Formula; Symmetry; Theory; Colour parameter L*; a* value; b* value; CIELAB chroma C*
Sr2MgSbO6; #225; r2SCAN; 18; -5; -15; 16
VMoCr2; #123; r2SCAN; 82; -2; 0.00; 2
V5Mn4Pd; #123; r2SCAN; 76; 3; 0.00; 3
Sc6CP2Se3; #12; r2SCAN; 65; -4; -2; 5
La2Ag3Zn4Al; #115; r2SCAN; 81; -2; 5; 5
ThPtH; #11; r2SCAN; 72; -1; -1; 2
Ni3ZnB; #194; r2SCAN; 77; 6; 23; 24
BaAgO2; #123; r2SCAN; 57; 19; 28; 33
Nb5Ru6Sn; #71; r2SCAN; 81; 0.00; -1; 1
Ca2Au2Al3; #12; r2SCAN; 81; 2; -1; 2
URh5Zn2; #139; r2SCAN; 82; 0.00; -1; 1
HfZr2P; #63; r2SCAN; 78; 0.00; 4; 4
Sc2RhIrIn4; #38; r2SCAN; 78; 0.00; -1; 1
FeRhIrAl; #216; r2SCAN; 79; -2; 1; 3
Ti6RuZn5; #65; r2SCAN; 80; -1; 5; 5
Ca2NbNi3As4; #115; r2SCAN; 73; -4; 5; 6
Y2RhCu; #123; r2SCAN; 73; 9; 4; 10
PtAgSn2; #164; r2SCAN; 87; -1; 4; 4
TiOsP; #189; r2SCAN; 77; 0.00; -1; 1
Er2Rh3Si; #166; r2SCAN; 80; 1; 2; 2
Zr4ZnAs; #124; r2SCAN; 80; -2; 6; 6
LaRh2GeBi; #129; r2SCAN; 71; 0.00; 0.00; 0.00
YAu3Ga2; #12; r2SCAN; 83; 0.00; 5; 5
LaRh2Sn2; #129; r2SCAN; 75; -1; 4; 4